* RhIr2Cr [I4/mmm, tetragonal], neutral Rh-on-Cr antisite defect (Rh(Cr)), 32-atom cell, from the pure elements: SevenNet-0 (machine-learned potential) formation energy E_f 0.99 eV
* Sn3Sb2Se6(10-10) surface [P-31m, trigonal], 12.1 Å film: PBEsol average nearest-neighbor distance ⟨dNN⟩ 2.746 Å, extent of the slab's atomic coordinates along the surface normal 9.886 Å, shortest nearest-neighbor distance 2.693 Å
* Sn3TiS6Se2 [P-3m1, trigonal], neutral native S interstitial (S(i)), 36-atom cell, from the pure elements: rVV10 formation energy E_f 1.16 eV
* Al6Cu2CoRh [P3m1, trigonal]: PBEsol (remark: without LO-TO splitting) highest Γ-point phonon frequency 374 cm-1
* ordered In0.5Ga0.5As0.5Sb0.5 [Pmm2, orthorhombic], neutral In-on-As antisite defect (In(As)) (site 3 of 3), 24-atom cell, from the pure elements: LDA (remark: doubtful: it includes the strain energy of another functional's geometry) formation energy E_f 1.39 eV
* Zr4Ru7Ge6 [Im-3m], neutral Ru-on-Ge antisite, 34-atom cell, from the pure elements: r²SCAN+D3(BJ)-ATM (remark: doubtful: it includes the strain energy of another functional's geometry) formation energy E_f 1.75 eV
* LaBa4O5 [I4, tetragonal], N substitutional on O (N(O)) (next to 5 Ba and 1 La), 1 in 15: PBEsol D(E) averaged from about 0.4 eV below to about 0.4 eV above EF 0.181 states/eV per atom
* NbZr4C4 [I4/m, tetragonal], Hf substitutional on Zr (Hf(Zr)), 1 in 16: MACE-MPA-0 (machine-learned potential) ΔE_sub -0.18 eV
* Co3GaGe2 [P6/mmm]: r2SCAN D(E) averaged from about 0.4 eV below to about 0.4 eV above EF 0.623 states/eV per atom, spin polarisation of the electronic states near the Fermi level -53.48 %, maximum spin magnetic moment on a single atom 0.395 Bohr magnetons
* Co4ScSb2(100) surface [P42/mnm, tetragonal], 7.3 Å film: HSEsol (remark: doubtful: it includes the strain energy of another functional's geometry) γ_surf 1.15 J m-2
* MgPtAgGa [F-43m], In substituting for Mg, 1 in 8: TM (remark: doubtful: it includes the strain energy of another functional's geometry) ΔE_sub 0.73 eV
* ZnCa5O6 [C2/m, monoclinic]: HSE06 shortest nearest-neighbor distance 2.269 Å
* Al5Cu3Ir2 [C2/m, monoclinic], Zn substitutional on Cu (Zn(Cu)) (10-fold site), 1 in 12: r²SCAN+SOC (remark: doubtful: it includes the strain energy of another functional's geometry) ΔE_sub 0.10 eV
* scandium(III) telluride(010) surface [P21/m, monoclinic], 4.1 Å film: PBEsol electron affinity χ 4.26 eV
* NiTiSrAs2(100) surface [I-4m2, tetragonal], 5.9 Å film: PBEsol D(E) averaged from about 0.2 eV below to about 0.2 eV above EF 0.654 states/eV per atom, maximum spin magnetic moment on a single atom 0.425 Bohr magnetons
* TiMo3Se7Te [P1], Bi substituting for Se (site 3 of 7), 1 in 14: optB88-vdW (remark: doubtful: it includes the strain energy of another functional's geometry) ΔE_sub 1.95 eV
* Sn6B3O9Br2Cl [R3]: r2SCAN hole effective mass (harmonic mean over directions) 1.022 m_0, Sn2BO3Br–Sn2BO3Cl mixing energy (P321 endmembers as reference) 1.764 meV/atom
* CdCu2GeSe2Te2 [Fmm2, orthorhombic], Ag substitutional on Cu (Ag(Cu)), 25% Ag: HSE06 D(E) averaged from about 0.4 eV below to about 0.4 eV above EF 0.016 states/eV per atom
* Mo4BSi(101) surface [P4/mcc, tetragonal], 7.4 Å film: r2SCAN D(E) averaged from about 0.2 eV below to about 0.2 eV above EF 0.589 states/eV per atom
* CdZn2S2Se [Cm], neutral Cd vacancy (next to 3 S and 1 Se), 36-atom cell: PBEsol (remark: doubtful: the moment doesn't fit the electron count, so bands are partly filled on this k-mesh) net μ_spin per cell 0.619 Bohr magnetons, maximum spin magnetic moment on a single atom 0.080 Bohr magnetons
* AlIn5As3Sb3(110) surface [Amm2, orthorhombic], 8.2 Å film: PBEsol D(E) averaged from about 0.2 eV below to about 0.2 eV above EF 0.311 states/eV per atom
* beta-arsenic(III) telluride, 2D sheet, 1 layer: PET-MAD-S 1.6+D3(BJ) (machine-learned potential) cleavage energy 0.38 J m-2
* rubidium hexafluorobromate(V) [R-3m, rhombohedral], (11-20) facet, 11.7 Å film: r2SCAN γ_surf 0.10 J m-2
* WMoNbSSe5 [Cm, monoclinic]: r²SCAN+D3(BJ) density 7.212 g/cm3, average nearest-neighbor distance ⟨dNN⟩ 2.495 Å, unit-cell edge length a 17.38 Å, unit cell dimension b 3.342 Å, c lattice constant 6.620 Å, lattice angle β of the conventional cell 106.7 °
* CdPd5P [P4/mmm, tetragonal], S substitutional on P (S(P)), 1 in 4: SevenNet-0 (machine-learned potential) ΔE_sub 1.25 eV
* RhFe5Hf6 [C2/m, monoclinic], Zr substitutional on Hf (Zr(Hf)) (next to 6 Fe, 6 Hf and 2 Rh), 1 in 12: PBEsol D(E) averaged from about 0.4 eV below to about 0.4 eV above EF 0.660 states/eV per atom, spin polarisation of the electronic states near the Fermi level 22.55 %, net μ_spin per cell 1.886 Bohr magnetons, maximum spin magnetic moment on a single atom 0.350 Bohr magnetons
* Na6AsBi [P-6m2], (11-20) surface, 13.1 Å film: HSE06 γ_surf 0.37 J m-2
* BiB2O4F [P32, trigonal], In substitutional on B (In(B)) (next to 1 F and 3 O), 1 in 6: r²SCAN+D3(BJ) ΔE_sub 3.54 eV
* In3Te(11-20) surface [R-3m, rhombohedral], 4.1 Å film: r2SCAN γ_surf 0.34 J m-2
* ZnCdMgSe3 [Cm, monoclinic], neutral Zn vacancy defect (v(Zn)), 36-atom cell: r2SCAN net μ_spin per cell 1.997 Bohr magnetons, maximum spin magnetic moment on a single atom 0.245 Bohr magnetons
* monoclinic indium germanate, Pt substitutional on Ge (Pt(Ge)), 1 in 6: PET-OMAD-S (machine-learned potential) ΔE_sub 5.94 eV
* BiSbAs2 [Pm, monoclinic], Ge substitutional on As (Ge(As)) (next to 2 Bi and 4 Sb), 1 in 16: HSE06 D(E) averaged from about 0.4 eV below to about 0.4 eV above EF 0.134 states/eV per atom